r2SCAN+D3(BJ) run on CaP2N4 [Cc, No. 9], substitutional Mo on the P site (site 2 of 2), on 1 of 8 sublattice sites finished: calculated E_LUMO − E_HOMO = 0.534 eV
SOGGA run on NbRh5Si [P4/mmm, No. 123], neutral Si on the Rh site (11-fold site), 28-site supercell, all Δμ = 0 relative to the elemental phases (remark: doubtful: it includes the strain energy of another functional's geometry) finished: defect formation energy = -0.6 eV
DFT (PBEsol) run on Pb3Sn2HgTe6 [Pm, No. 6], substitutional As on the Te site (next to 5 Pb and 1 Sn), on 1 of 12 sublattice sites finished: density of electronic states g(E) within roughly 0.4 eV on either side of the Fermi level = 0.353 states/eV per atom
HSE06 hybrid DFT run on Rb3MnH5 [I4/mcm, No. 140], neutral missing Mn atom, cell size N_atoms = 36 (remark: not the ground state; doubtful: the cell, or its vacuum, may be too small for this result) finished: mean outward displacement of first-shell atoms from the defect site = 0.798 Å, maximum change in position of a host atom = 2.421 Å
HSEsol run on Ba3Cu2O5, (010)-cut slab, approximately 8 Å thick, indexed in the ordered unit cell, with Sr on the outermost Ba sites finished: calculated Eg = 1.1 eV
PBEsol+SOC run on (110) Zr2MnCu surface [P4/mmm, No. 123], 4.5 Å thin film finished: density of electronic states g(E) within roughly 0.2 eV on either side of the Fermi level = 1.218 states/eV per atom, largest on-site spin moment = 2.258 μ_B, maximum absolute local orbital moment = 0.011 μ_B
HSE06 hybrid DFT run on Ga5PAs3Sb [R3m, No. 160] finished: calculated Eg = 0.5 eV
r2SCAN meta-GGA run on NbVAl2 [P4/mmm, No. 123] finished: lattice constant a = 3.866 Å, c = 4.120 Å